Computed values

Within DFT-PBE, a (111) slab of bcc W (t_film = 5.5 Å) is found to have a work function of 3.76 eV. Measurements on it find a work function of 4.3 eV (single crystal, (111) face, thermionic emission).

Within DFT-PBEsol, a (110) slab of TeSe [No. 123] (t_film = 8.6 Å) is found to have a work function of 4.48 eV.

Within DFT-PBEsol, a (112̄0) surface slab of Bi (~9 Å thick, outermost Bi replaced by Sn) is found to have a work function of 4.31 eV.

Within DFT-PBE, a (001) slab of Ru₂Al₃ [No. 139] (t_film = 21.5 Å) is found to have a work function of 3.30 eV.

A (100) slab of PdNiB [No. 31] (t_film = 7.7 Å) was studied in DFT (LDA), where its work function equals 5.33 eV.

A (111) surface slab of Nb (slab thickness of about 8 Å) was studied in DFT-r2SCAN, where its work function equals 3.72 eV.

Within DFT-PBEsol, a (112̄0) slab of Mn₂BiAs [No. 187] (t_film = 7.6 Å) is found to have a work function of 4.40 eV.

Within DFT (LDA), the (110) surface of Heusler ZrCu2Al [Fm-3m] (8.7 Å film) is found to have a work function of 4.27 eV.

A (0001) slab of Zr₃C₂ [No. 167] (t_film = 8.0 Å) was studied in DFT-PBEsol, where its work function equals 4.50 eV.

Within revPBE, a (100) slab of Pt₂GeSi [No. 51] (t_film = 9.9 Å) is found to have a work function of 4.63 eV.

The (100) surface of ScVGe2 [Pmn21] (3.7 Å film) was studied in DFT-PBE, where its work function equals 4.14 eV.

Within DFT-PBEsol, the (11-20) surface of Hf4C3N [R-3m] (4.9 Å film) is found to have a work function of 3.60 eV.